Si1 Ti5 (Cmmm) by r²SCAN → formation energy per atom -0.3 eV per atom
fcc argon (Fm-3m), under 3 GPa by SCAN (remark: doubtful) → orientationally averaged effective hole mass (harmonic average) 1.831 m_0
Co1 Ni3 Pd3 (R3m) by SevenNet-0 (machine-learned potential) → G_H 53.44 GPa, E_Hill 145.7 GPa, stiffness matrix element C11 292.9 GPa, stiffness matrix element C12 148.1 GPa, stiffness matrix element C13 106.1 GPa, stiffness matrix element C33 295.1 GPa
CaPdAgSn2 (C2) by MS-PBEl (remark: doubtful: it includes the strain energy of another functional's geometry) → formation energy per atom -0.5 eV per atom
Hf2OCl5 (I4/mmm), -1% biaxial strain in the (001) plane by PET-OMat-S (machine-learned potential) → volume per atom 27 Å^3/atom
Ag5 Cu3 (P2/m), +0.8% equibiaxial strain in (001) by GGA-PBEsol → average DOS within approximately ±0.2 eV of the Fermi level 0.311 states/eV per atom, strain energy per atom 0.973 meV per atom, mean in-plane stress σ_∥ (positive = tensile) 1.189 GPa
Co1 Cu1 O6 Y2 (R-3) by r²SCAN → lattice parameter a 5.401 angstrom, cell length c 12.48 angstrom, D_calc 6.261 g cm⁻³, average nearest-neighbor distance 1.968 angstrom
KBaTa2O6 (Fm-3m) by MS2 → average DOS within approximately ±0.2 eV of the Fermi level 0.164 states/eV per atom